Calculated properties

We ran r²SCAN on monoclinic AgSbSe<sub>2</sub> (silver antimony selenide) [C2/c] and found that its K/μ is 2.40, its P-wave velocity V<sub>P</sub> is 2.96 km s⁻¹, its transverse sound velocity is 1.53 km s⁻¹, its average speed of sound is 1.72 km s⁻¹, its Θ<sub>D</sub> is 175 K and its theoretical minimum κ<sub>L</sub> is 0.39 W/m-K. Experiment gives AgSbSe2 (Fm-3m) a Debye temperature of 175 K.